Simulation summary

compound  symmetry  functional  remark  formation enthalpy [eV per atom]
Bi3Sb2ScSe9  P3m1  vdW-DF2  -  -0.54
Cu2HgSnTe4  Aem2  r2SCAN meta-GGA  -  -0.18
Rb2LiCdF6  Fm-3m  DFT (PBEsol)  -  -2.36
Ni3SbSn2  Cmcm  DFT (PBEsol)  -  -0.34
Zr4FeNiSb2  Pm  DFT (PBEsol)  -  -0.58
CuMnPO5  P-1  DFT (PBEsol)  -  -1.70
LiP2S6V  P2/c  r2SCAN+D3(BJ)  not the ground state  -0.83
Al5CsS8  C2/m  MACE-MPA-0 (machine-learned potential)  -  -1.10
Cu2Ga4AsPSe4  C222  PET-OMAD-S (machine-learned potential)  -  -0.42
Se2Ti  R-3m  PET-MAD-S 1.6 (machine-learned potential)  doubtful: it includes the strain energy of another functional's geometry  -1.31
Al7Au2Y3  R-3m  DFT (PBEsol)  -  -0.62
Pd2AgSn  P4/mmm  SCAN+rVV10  -  -0.31
Cu5V  Cmmm  N12  -  0.20
MgHgS2  P3m1  DFT (PBEsol)  -  -0.79
Co3TiW  Cc  r2SCAN meta-GGA  -  0.04
AuRhS2  P2/c  DFT-LDA  doubtful: it includes the strain energy of another functional's geometry  -0.44